Simulation summary

We ran HISS on an As dangling bond (backed by one As, one Ga and one In) with added Cl near the interface of Al2O3 on As-terminated In0.5Ga0.5As(001) (0.9 Å into the In0.5Ga0.5As from interface 1, the upper As-terminated (001) face of In0.5Ga0.5As against Al2O3) (remark: one site in one model; shallow levels aren't counted; a lower structure may be missing; the passivant doesn't stay bonded at the defect; the defect moves or rebonds away from this site) and found that its stable charge with the Fermi level at the VBM of In0.5Ga0.5As is -1 e and its stable charge with the Fermi level at the CBM of In0.5Ga0.5As is -2 e.